IrVSi (space group P-6m2, no. 187) / DFT-r2SCAN / reflectance (450 nm): 55 % / reflectance (550 nm): 50 % / reflectance (633 nm): 52 % / reflectance (650 nm): 54 %
GaPt6Ba2Ge (space group R-3m, no. 166) / DFT-r2SCAN / reflectance (450 nm): 54 % / reflectance (550 nm): 48 % / reflectance (633 nm): 50 % / reflectance (650 nm): 51 %
AlNi8Sc3 (space group R3m, no. 160) / DFT-r2SCAN / reflectance (450 nm): 55 % / reflectance (550 nm): 56 % / reflectance (633 nm): 63 % / reflectance (650 nm): 65 %
Pt5Pd4Mg4 (space group I4/m, no. 87) / DFT-r2SCAN / reflectance (450 nm): 59 % / reflectance (550 nm): 65 % / reflectance (633 nm): 66 % / reflectance (650 nm): 66 %
Bi2Pd3Ca2 (space group C2/m, no. 12) / DFT-r2SCAN / reflectance (450 nm): 46 % / reflectance (550 nm): 45 % / reflectance (633 nm): 50 % / reflectance (650 nm): 50 %
Ni3La2As4 (space group P-4m2, no. 115) / DFT-r2SCAN / reflectance (450 nm): 39 % / reflectance (550 nm): 44 % / reflectance (633 nm): 50 % / reflectance (650 nm): 51 %
InZr2Y (space group P4/mmm, no. 123) / DFT-r2SCAN / reflectance (450 nm): 52 % / reflectance (550 nm): 60 % / reflectance (633 nm): 65 % / reflectance (650 nm): 65 %
Pd2SrGe (space group Pnma, no. 62) / DFT-r2SCAN / reflectance (450 nm): 46 % / reflectance (550 nm): 49 % / reflectance (633 nm): 46 % / reflectance (650 nm): 45 %
Ga10NiNd3 (space group Pmmm, no. 47) / DFT-r2SCAN / reflectance (450 nm): 52 % / reflectance (550 nm): 56 % / reflectance (633 nm): 57 % / reflectance (650 nm): 56 %
In3Rh4Zr2 (space group C2/m, no. 12) / DFT-r2SCAN / reflectance (450 nm): 49 % / reflectance (550 nm): 52 % / reflectance (633 nm): 50 % / reflectance (650 nm): 50 %
Sr2PdPtIn4 (space group Amm2) / DFT-r2SCAN / reflectance (450 nm): 53 % / reflectance (550 nm): 51 % / reflectance (633 nm): 52 % / reflectance (650 nm): 53 %
PtNi3Sr2Ge4 (space group P-4m2, no. 115) / DFT-r2SCAN / reflectance (450 nm): 42 % / reflectance (550 nm): 50 % / reflectance (633 nm): 60 % / reflectance (650 nm): 61 %